First-principles data

| compound | space group | system | functional | remark | barrier to splitting gaseous N2 in r2SCAN [eV] |
|---|---|---|---|---|---|
| LuZrGa$_{4}$ | I$\bar{4}$m2, tetragonal | (001) surface plane | r²SCAN | on the Lu side of (001), next to Lu | 0.01 |